Simulation summary

With DD-PBE0 on HSE06 geometries, we obtain for a Sc–Al defect pair (Sc_Mg–Al_Mg) in rock-salt magnesium oxide (charge +1, spin 1/2, about C2v symmetry, nucleus: Mg with 6 O at 2.08 to 2.35 Å, 2.99 Å from the atom with the most spin, mean of 2 alike) (remark: the isotropic part lacks core polarization) an isotropic ²⁵Mg hyperfine coupling a of -1.98 MHz and an axial ²⁵Mg hyperfine coupling b (A∥ = a + 2b) of -0.45 MHz.